{"formula": "cubic perovskite O₃PbSn", "sg": "Pm3̄m", "xc": "GGA-PBE", "electron effective mass [m₀]": 0.22}
{"formula": "FeB-type NiY", "xc": "r2SCAN+rVV10", "remark": "doubtful: it includes the strain energy of another functional's geometry", "formation energy per atom [eV per atom]": -0.39}
{"formula": "hexagonal Li₃P", "sg": "P6₃/mmc", "case": "under biaxial strain of -0.5% in the (112̄0) plane", "xc": "GGA-PBEsol", "minimum optical phonon frequency ω_min at the Γ point (imaginary modes negative) [cm⁻¹]": 127.7}
{"formula": "MoS₂Te₂W", "case": "nanosheet", "xc": "LDA", "remark": "doubtful", "valence band maximum below the vacuum level [eV]": 5.97}
{"formula": "Li₂NbO₆Ta", "sg": "C2", "case": "-1% uniaxial strain parallel to [010]", "xc": "GGA-PBEsol", "lattice parameter along the a axis [Å]": 5.058, "lattice parameter b [Å]": 9.499, "c lattice constant [Å]": 5.047, "ρ [g/cm^3]": 5.393, "mean nearest-neighbour (NN) spacing [Å]": 1.981, "d_min(Nb–first shell) [Å]": 1.953}
{"formula": "Mo₃W", "sg": "P2/m", "case": "under biaxial strain of -0.75% in the (001) plane", "xc": "GGA-PBEsol", "average DOS within approximately ±0.2 eV of the Fermi level [states/eV per atom]": 0.581, "strain energy per atom [meV/atom]": 2.802, "mean biaxial stress (tension positive) [GPa]": -3.730}
{"formula": "AgGaTi2O6", "sg": "P4/mmm", "xc": "GGA-PBE", "average DOS within approximately ±0.2 eV of the Fermi level [states/eV per atom]": 0.259}
{"formula": "Cd₂S₃Te₃Zn₄", "sg": "Cm", "case": "under biaxial strain of +2% in the (001) plane", "xc": "r2SCAN+D3(BJ)-ATM", "directional harmonic mean hole mass ⟨1/mh*⟩⁻¹ [m₀]": 0.295}